Task: estimate the transition-state theory on PBEsol with r²SCAN+rVV10's prefactor result for an isolated Ru adatom on Cu(100) with 25% Zn in the top layer (remark: not checked against measurements; the added element's arrangement is assumed; the prefactor is assumed, and may be tenfold off).
Answer: rate per path of exchange with a surface atom (25 °C) 310 s⁻¹, rate per path of exchange with a surface atom (100 °C) 33000 s⁻¹, rate per path of exchange with a surface atom (250 °C) 6.8e+06 s⁻¹ and rate per path of exchange with a surface atom (400 °C) 1.3e+08 s⁻¹